With r²SCAN with a full core hole, we obtain for an O atom (neighbours Ga at 1.78 Å (which has 4 O), Zn at 1.89 Å (4 O), Zn at 1.96 Å (6 O); 3.32 Å from the defect) at an O vacancy (charge +2; the missing O was bonded to 1 Ga and 2 Zn; nearest metals Ga at 2.0 Å, Ga at 3.0 Å, Zn at 3.0 Å, Zn at 3.0 Å and Ga at 3.1 Å) in amorphous InGaZnO4 quenched at 270 K/ps (convolved with a 1 eV broadening function, energies calibrated on the observed peak of ZnO) (remark: such values missed their lab check; a learned potential made the glass; includes a lasting rearrangement of the glass) a leading-edge position of the O K-edge XAS at σ_abs = 0.25 Mb of 531.92 eV, an intensity-weighted mean energy of the O K-edge absorption (528–548 eV) of 538.58 eV, a location of the 1st of 3 maxima in the O K-edge absorption cross-section of 533.7 eV, an energy of the 2nd of 3 maxima in the oxygen K-edge X-ray absorption spectrum of 536.7 eV and an oxygen K-edge NEXAFS peak position (3rd peak out of 3) of 545.9 eV.
With r²SCAN+rVV10//rev-vdW-DF2, we obtain for Ni(iPr-dad) adsorbed on Al-terminated NiAl(100) (iPr-dad: 1,4-diisopropyl-1,4-diazabutadiene) (remark: the same calculation in rev-vdW-DF2 missed its lab check) a formation energy (reference phases: Ni(s), CH4(g), NH3(g), H2(g)) of 5.21 eV.
Calculations on the complex formed by a germanium substitutional on aluminum and a hafnium substitutional on aluminum in AlN (charge -1, spin 1/2, about Cs symmetry, nucleus: N with 4 Al at 1.89 to 1.91 Å, 3.5 Å from the atom with the most spin, mean of 2 alike) with r²SCAN on HSE06 geometries yield a CQ(¹⁴N) of 0.17 MHz and a net unpaired spin inside the atomic Voronoi polyhedron of 0.022 electrons.
With r²SCAN+rVV10, we obtain for (Zn, Hf) co-doped layered hexagonal Al0.75Sc0.25N with 8.33% Zn and 8.33% Hf on the cation sites, layers held flat (fully relaxed, single Al28Sc12Hf4Zn4N48 SQS) an effective coordination number of Al of 4.4, an average bond distance of Al to its bonded neighbors of 1.969 Å, an effective coordination number of Hf of 4.7, an average bond distance of Hf to its bonded neighbors of 2.082 Å, an effective coordination number of Sc of 4.8 and an average bond distance of Sc to its bonded neighbors of 2.116 Å.
Calculations on a slab model of the orthorhombic Pca21 ZrO2 (111) surface (free-standing, 6 cation layers) (polar axis along c, 1×2 supercell (92 Å²) with 2 OH⁻ adsorbed on the positive surface and 2 H⁺ on the negative surface, 2 La substituting for Zr and 1 oxygen vacancy, dopants in the outermost cation layer of the negative polar surface) with r²SCAN+rVV10 (remark: not checked against measurements; includes a lasting rearrangement of the host) yield an average change in bond vectors upon doping, cation layer 1 counted from the polarization-positive face of 0.00 Å, an average change in bond vectors upon doping, cation layer 2 counted from the polarization-positive face of 0.00 Å, an average change in bond vectors upon doping, cation layer 3 counted from the polarization-positive face of 0.01 Å, an average change in bond vectors upon doping, cation layer 4 counted from the polarization-positive face of 0.02 Å, an average change in bond vectors upon doping, cation layer 5 counted from the polarization-positive face of 0.10 Å and an average change in bond vectors upon doping, cation layer 6 counted from the polarization-positive face of 0.47 Å.
With r2SCAN, we obtain for GaN (P63mc) with Bi on 1.39% of the N sites (6.1×10²⁰ cm⁻³) (periodic array of neutral dopants, at the undoped r2SCAN lattice, no spin-orbit coupling) (remark: not checked against measurements) a valence band edge shift due to doping (lowest split component) of -0.079 eV, a lowest-sublevel spectral weight of the split valence band edge Ev of 81 %, a change in energy with doping of the next-to-lowest level arising from valence band edge splitting of 0.945 eV and a spectral weight w of the second-lowest-lying state split from the VB edge of 11 %.
With r²SCAN molecular dynamics, we obtain for a primary knock-on nitrogen atom in GaN (space group P63mc) (wurtzite, coordinated by 4 Ga, 192-atom supercell at 0 K, recoil direction about 3° from [11-20] and 38° from the direction to a bonded neighbor, impact parameter 0.2 Å with the N atom 3.2 Å ahead, single trajectory at a recoil energy of 15.7 eV) an E_kin of the PKA at 2.29 fs of 14.61 eV, an E_kin of the PKA at 3.83 fs of 12.67 eV, an E_kin of the PKA at 5.4 fs of 10.17 eV, an E_kin of the PKA at 7.96 fs of 8.07 eV, an E_kin of the PKA at 12.02 fs of 8.08 eV and an E_kin of the PKA at 17.34 fs of 4.90 eV.
Calculations on a Ga atom (bonded to 5 O; 3.28 Å from the defect) at an O vacancy with one H 2.8 Å away (charge -1; as H on metal; the missing O was bonded to 3 Ga; the metals nearest to the vacant site are Ga at 1.5 Å, Ga at 1.7 Å, Ga at 2.2 Å, Ga at 3.2 Å and Ga at 3.3 Å) in non-crystalline In-Ga oxide of metal composition In:Ga = 1:5 with HSE06 on r²SCAN geometries (remark: such values missed their lab check; a learned potential made the glass; metals trap two of the electrons, and in HSE06 such forms are almost never as stable as charge +1) yield a ⁷¹Ga quadrupolar coupling constant C_Q of -16.1 MHz.
Calculations on HF-mediated Si–N bond cleavage in the SiF3-NHSi(NH2)3 cluster model of SiN_x in water (3 additional explicit waters, etchant concentration 1 mol/L, associative mechanism, alternative to the lowest-energy path located) with r²SCAN-D4/SMD//B3LYP-D4 (remark: this method missed its lab check; ωB97M-V's Si-N barriers are far below those from measured etch rates) yield a Δ‡G at 25 °C (greatest increase from the reactants or any preceding local minimum) of 46.3 kJ mol⁻¹.
With one-shot HSE06 on r²SCAN+rVV10 orbitals and geometries, we obtain for a free-standing (0001) film of 6 cation layers cut from hexagonal (P-3m1) La2O3 (indexed on a 3.9 × 3.9 × 6.1 Å cell, 2×2 cell, bare, doped with 1 Y for La per 53 Å² cell, dopants in the outermost cation layer) (remark: not checked against measurements) a solution energy (taking up bixbyite Y2O3 and giving off hexagonal La2O3) of 0.738 eV per Y.
Calculations on ZrO2 (space group P21/c) (baddeleyite structure, axes a < b < c, β = 99°, in tension along [001], other stresses relaxed) with r2SCAN yield a bond distance r_Zr–O (bond with the largest elongation, ε_tensile = 0%) of 2.259 Å, a bond distance r_Zr–O (bond with the largest elongation, ε_tensile = 1%) of 2.273 Å, a bond distance r_Zr–O (bond with the largest elongation, ε_tensile = 2.5%) of 2.295 Å, a bond distance r_Zr–O (bond with the largest elongation, ε_tensile = 3.8%) of 2.319 Å, a bond distance r_Zr–O (bond with the largest elongation, ε_tensile = 5%) of 2.349 Å and a bond distance r_Zr–O (bond with the largest elongation, ε_tensile = 6.2%) of 2.387 Å.
With r²SCAN + T-matrix, we obtain for V on Si's site in 4H-SiC (space group P63mc) (4H polytype, quasi-cubic (k) Si site, charge +1) (remark: not checked against measurements; the defect's scattering is probably a little low; a charged defect's resonance can depend on the cell's size) a frequency of the lowest phonon-scattering resonance, sharp or broad, determined from scattering phase shifts of 7.0 THz.